As substituting for Si at the Σ3 (111)[1-10] symmetric tilt grain boundary in diamond-cubic Si, charge 0, one solute atom per 1.16 nm² by DFT-HSE06 (remark: not checked against measurements; a carrier is delocalized, so it depends on the cell's size) → minimum segregation energy over all sites, relative to a substitutional site in bulk Si (negative if bound) -0.04 eV